| Crystal | Space group | Method | Result |
|---|---|---|---|
| Ca₃GeN₃ | R-3 | HSE06 | calculated largest gap near E_F 1.264 eV; calculated gap between the highest occupied and lowest unoccupied levels 1.264 eV |
| intermetallic Co₇Pd₂Ni₅ | P3m1 | PET-OMat-S (machine-learned potential) | formation enthalpy 0.06 eV/atom |